DFT results

We ran PBE+D3(BJ) on W2Mo2Se7Te (space group P3m1) and found that its energy of formation is -0.6 eV per atom.
When Co2Cu7P3 (space group P-3c1) is calculated with PBE, the energy of formation is 0.0 eV per atom.
We ran PBEsol on TiRuNiSi2 (space group I-4m2) (remark: doubtful: it includes the strain energy of another functional's geometry) and found that its energy of formation is -0.6 eV per atom.
We ran SevenNet-0 (machine-learned potential) on Ir3Cd3AlAs (space group Pmm2) (remark: doubtful: it relaxed to a cell whose proportions differ from the given one's by over 8%) and found that its energy of formation is -0.1 eV per atom.
When SnSiO4 (space group C222_1) is calculated with PBE+D3(BJ) (remark: doubtful: it includes the strain energy of another functional's geometry), the energy of formation is -2.1 eV per atom.
When Al2B2N3P (space group Pmm2) is calculated with PBE+D3(BJ), the energy of formation is -0.5 eV per atom.
We ran PBEsol on TiTaSi2 (space group Pmm2) and found that its energy of formation is -0.5 eV per atom.
When TiHf2S6 (space group P-3m1) is calculated with PBE (remark: doubtful: it includes the strain energy of another functional's geometry), the energy of formation is -1.5 eV per atom.